DFT results

| Formula | Space group | Functional | Wavenumber of the lowest-lying optical phonon at the Brillouin zone centre (negative if imaginary) [cm^-1] |
|---|---|---|---|
| Zr3TiO | Pm-3m | PBEsol | 158.0 |
| beta-cristobalite aluminum phosphate | - | r2SCAN | -85.27 |